According to r²SCAN+rVV10, aniline adsorbed on bare ZrN(100) (coverage 0.73 per nm², intact) has a shortest bond from adsorbate C to surface Zr of 2.82 Å, a shortest bond from adsorbate N to surface Zr of 2.50 Å, a largest change in C-N bond length on adsorption of 0.028 Å and a largest change in C-C bond length on adsorption of 0.027 Å.